Calculated properties

[harmonic transition-state theory on RPBE//rev-vdW-DF2] Pt(CH3)2–cyclooctadiene bond scission, Pt(CH3)2(cod)* → Pt(CH3)2* + cod*, on the (111) surface of platinum, cod: 1,5-cyclooctadiene (remark: it probably has a faster way to split; no saddle, and the path may rise further; the reactant is unbound in this method, so this means little): log10 of the forward rate coefficient in s⁻¹ at 200 °C = 13.0, log10 of the forward rate coefficient in s⁻¹ at 300 °C = 13.1, log10 of the forward rate coefficient in s⁻¹ at 400 °C = 13.1
[harmonic transition-state theory on r2SCAN+rVV10//rev-vdW-DF2] elementary step *CH3CH2CH2C → *CH3CH2CHC + *H on tetragonal-phase MoSi2(110) with mixed Mo/Si termination (remark: the same calculation in rev-vdW-DF2 missed its lab check on barriers): log10 of the forward rate coefficient in s⁻¹ at 200 °C = 6.3, log10 of the forward rate coefficient in s⁻¹ at 300 °C = 7.6, log10 of the forward rate coefficient in s⁻¹ at 400 °C = 8.5, log10(k_rev/s⁻¹) at 300 °C, per site at unit coverages = 10.7
[harmonic transition-state theory on rev-vdW-DF2] reaction Ni(iPr-amd)2* → Ni(iPr-amd)* + iPr-amd* on Al/Ni-terminated NiAl(110) precovered with 1.8 CH3CH(CH2)CH3 per nm², 1.64 nm² cell, iPr-amd: N,N'-diisopropylacetamidinate (remark: this method missed its lab check on clean surfaces' barriers; the barrier may be far too high, as the path may not begin at the reactant's lowest pose; the surface itself rearranges; the layer rearranges into a higher form than its reference, and a lower one may exist; may be too fast, as any rise to the separated fragments isn't counted): log10 of the forward rate coefficient in s⁻¹ at 200 °C = -4.1, log10 of the forward rate coefficient in s⁻¹ at 300 °C = -1.2, log10 of the forward rate coefficient in s⁻¹ at 400 °C = 0.9
[harmonic transition-state theory on r2SCAN+rVV10//rev-vdW-DF2] the reaction CHOH* → CH* + OH* on Si/Ti-terminated C54-TiSi2(131) (axes a < b < c) (remark: the same calculation in rev-vdW-DF2 missed its lab check on barriers): log10 of the forward rate coefficient in s⁻¹ at 200 °C = 10.9, log10 of the forward rate coefficient in s⁻¹ at 300 °C = 11.3, log10 of the forward rate coefficient in s⁻¹ at 400 °C = 11.6, log10(k_rev/s⁻¹) at 300 °C, per site at unit coverages = -6.3
[harmonic transition-state theory on r2SCAN+rVV10//rev-vdW-DF2] Ir(cod)* + O* → Ir* + cyclo[CH(O)CH2CH2CHCHCH2CH2CH]* on Ir(100), cod: 1,5-cyclooctadiene (remark: the same calculation in rev-vdW-DF2 missed its lab check on barriers; only an estimate, as no saddle converged): log10 of the forward rate constant in s⁻¹ at 200 °C, per site at unit coverages = -14.5, log10 of the forward rate constant in s⁻¹ at 300 °C, per site at unit coverages = -9.8, log10 of the forward rate constant in s⁻¹ at 400 °C, per site at unit coverages = -6.6, log10(k_rev/s⁻¹) at 300 °C, per site at unit coverages = -1.6
[harmonic transition-state theory on rev-vdW-DF2] reaction HfHCpN* → HfCpN* + H* on Hf/N-terminated HfN(100) (remark: this method missed its lab check on barriers): log10 of the forward rate coefficient in s⁻¹ at 200 °C = -0.2, log10 of the forward rate coefficient in s⁻¹ at 300 °C = 2.2, log10 of the forward rate coefficient in s⁻¹ at 400 °C = 3.9, log10(k_rev/s⁻¹) at 300 °C, per site at unit coverages = 9.2
[harmonic transition-state theory on rev-vdW-DF2] the reaction WF6* → WF5* + F* on Si-terminated tetragonal WSi2(112) precovered with 14.5 Si per nm², 1.24 nm² cell (remark: this method missed its lab check on clean surfaces' barriers; an adsorbed state may be short-lived; the search may have missed a lower arrangement of the layer; the saddle is mainly another motion than the bond's breaking; may be too fast, as any rise to the separated fragments isn't counted): log10 of the forward rate coefficient in s⁻¹ at 200 °C = 10.4, log10 of the forward rate coefficient in s⁻¹ at 300 °C = 10.6, log10 of the forward rate coefficient in s⁻¹ at 400 °C = 10.8
[harmonic transition-state theory on rev-vdW-DF2] NH3* → NH2* + H* on Ru/Si-terminated RuSi(110) (CsCl-type) with 6.2 N per nm² already adsorbed, slab area 0.97 × 10⁻¹⁴ cm² per cell (remark: this method missed its lab check on clean surfaces' barriers; the surface itself rearranges): log10 of the forward rate coefficient in s⁻¹ at 200 °C = 0.2, log10 of the forward rate coefficient in s⁻¹ at 300 °C = 2.4, log10 of the forward rate coefficient in s⁻¹ at 400 °C = 4.1
[harmonic transition-state theory on r2SCAN+rVV10//rev-vdW-DF2] reaction Ru(acac)2(CO)2* → Ru(acac)2(CO)* + CO* on Ru(0001) precovered with 5.7 CO per nm², 1.59 nm² cell, acac: acetylacetonate (remark: the same calculation in rev-vdW-DF2 missed its lab check on clean surfaces' barriers; may be too fast, as any rise to the separated fragments isn't counted): log10 of the forward rate coefficient in s⁻¹ at 200 °C = 10.4, log10 of the forward rate coefficient in s⁻¹ at 300 °C = 11.0, log10 of the forward rate coefficient in s⁻¹ at 400 °C = 11.3
[harmonic transition-state theory on rev-vdW-DF2] the reaction Zr(CH3O)* + H* → Zr* + CH3OH* on Al-terminated D023-ZrAl3(110) (remark: this method missed its lab check on barriers; the saddle is only one stage's, and another may be higher; DFT didn't follow the whole path): log10 of the forward rate constant in s⁻¹ at 200 °C, per site at unit coverages = -12.3, log10 of the forward rate constant in s⁻¹ at 300 °C, per site at unit coverages = -8.0, log10 of the forward rate constant in s⁻¹ at 400 °C, per site at unit coverages = -5.0, log10(k_rev/s⁻¹) at 300 °C, per site at unit coverages = 9.5
[harmonic transition-state theory on r2SCAN+rVV10//rev-vdW-DF2] reaction Sc(acac)3* → Sc(acac)2* + acac* on Al/Sc-terminated Al3Sc(111) precovered with 3.4 C2H5 per nm², 2.03 nm² cell, acac: acetylacetonate (remark: the same calculation in rev-vdW-DF2 missed its lab check on clean surfaces' barriers; the layer rearranges into a higher form than its reference, and a lower one may exist; DFT didn't follow the whole path; may be too fast, as any rise to the separated fragments isn't counted): log10 of the forward rate coefficient in s⁻¹ at 200 °C = 4.1, log10 of the forward rate coefficient in s⁻¹ at 300 °C = 5.8, log10 of the forward rate coefficient in s⁻¹ at 400 °C = 6.9
[harmonic transition-state theory on rev-vdW-DF2] the reaction Al(N(CH3)2)Cl2* → Al(N(CH3)2)Cl* + Cl* on Al/Cu-terminated η2-CuAl(001) (axes b < c < a) (remark: this method missed its lab check on barriers): log10 of the forward rate coefficient in s⁻¹ at 200 °C = 8.5, log10 of the forward rate coefficient in s⁻¹ at 300 °C = 9.2, log10 of the forward rate coefficient in s⁻¹ at 400 °C = 9.8, log10(k_rev/s⁻¹) at 300 °C, per site at unit coverages = 8.9, reactive sticking coefficient at 300 °C (log10) = 0.0